a-InGaZnO4 at a low density of 4.75 g/cm³, Zn atom (neighbours O at 1.88, 1.89, 1.96 and 2.26 Å; nearest metal Ga at 2.83 Å; 3.77 Å from the defect) at interstitial H (charge +1; as a hydroxyl; nearest metals Ga at 2.2 Å, Zn at 2.3 Å, Zn at 2.4 Å, In at 3.1 Å and Ga at 3.1 Å)
functional: HSE06 ΔSCF on r2SCAN geometries
remark: not checked against measurements; a learned potential made the glass; includes a lasting rearrangement of the glass; without the cell's charged background, about 0.2 eV higher per unit of positive charge
core-level Zn 2p binding-energy shift (relative to its element's mean in the defect-free film): 0.41 eV